When V6N (No. 162) (on the lattice of Mn6N) is calculated with r²SCAN-L, the average DOS within approximately ±0.2 eV of the Fermi level is 1.243 states/eV per atom.

When IrYP (No. 189) is calculated with r²SCAN+SOC, the volume per atom is 17.0 Å³ per atom.